DFT results

[transition-state theory on HSE06-D3(BJ)//r²SCAN+rVV10] OH-terminated amorphous SiO2 (4.1 OH nm⁻²), reaction O-H* + AlCl3 → O-AlCl2* + HCl, 1.45 nm² supercell, gas pressure 10 Pa (remark: r2SCAN+rVV10 missed its lab check on sticking probabilities; one patch of a glass that a learned potential made; the adsorbed and transition states count from slightly different forms of the surface; the slab has a lower form): Arrhenius activation energy of the reaction from the adsorbed state (250 °C) = 0.67 eV, log10 of the rate constant of the reaction from the adsorbed state in s⁻¹ (250 °C) = 5.3